Calculated properties

With GGA-PBE, we obtain for substitutional zinc on the gold site (Zn_Au) in AuPd6Fe (P4/mmm, #123) (1 in 4) a lattice parameter a of 3.931 Å, a lattice parameter c of 7.857 Å, a mean dopant–neighbour distance over the 12 closest atoms of 2.788 Å and a volumetric strain based on volume per atom of -0.769 %.

With GGA-PBEsol, we obtain for substitutional lead on the niobium site (Pb_Nb) (next to 2 C and 4 N) in Nb2Hf2CN3 (Pm, #6) (1 in 8) a lattice parameter a of 5.547 Å, a b of 3.199 Å, a lattice parameter c of 5.510 Å, a mean dopant–neighbour distance over the 6 closest atoms of 2.400 Å and a volumetric strain based on volume per atom of 3.355 %.

With GGA-PBE, we obtain for substitutional tantalum on the niobium site (Ta_Nb) in VNbO5 (P1, #1) (1 in 4) a lattice parameter a of 3.735 Å, a b of 4.061 Å, a lattice parameter c of 6.477 Å, a mean dopant–neighbour distance over the 4 closest atoms of 1.923 Å and a volumetric strain based on volume per atom of -0.465 %.

Measurements on PtBi2 (pyrite, Pa-3) find a density of 13.526 g/cm³ (298 K). With GGA-PBEsol, we obtain for platinum dibismuthide (I4/mmm, #139) a lattice parameter a of 3.397 Å, a lattice parameter c of 12.65 Å, a calculated density of 13.95 g/cc, an average nearest-neighbour interatomic distance of 2.959 Å and a shortest interatomic distance of 2.959 Å.

With GGA-PBE, we obtain for GaAl3PAs3 (Cm) a lattice parameter a of 13.31 Å, a b of 4.018 Å, a lattice parameter c of 6.951 Å, a calculated density of 3.687 g/cc, an average nearest-neighbour interatomic distance of 2.435 Å and an angle β between the conventional lattice vectors a and c of 100.1 °.

With GGA-PBEsol, we obtain for CrSr2O4Cl (Pbcm, #57) a lattice parameter a of 6.469 Å, a b of 7.434 Å and a lattice parameter c of 11.34 Å.

Calculations on WSSe (P-3m1, #164) with r²SCAN+D3(BJ) yield a lattice parameter a of 3.233 Å and a lattice parameter c of 12.75 Å.

Calculations on substitutional manganese on the titanium site (Mn_Ti) in TiZrHfN3 (P3m1, #156) (1 in 4) with GGA-PBE (remark: doubtful) yield a lattice parameter a of 3.166 Å, a lattice parameter c of 7.661 Å, a mean dopant–neighbour distance over the 6 closest atoms of 2.177 Å and a volumetric strain based on volume per atom of -0.846 %.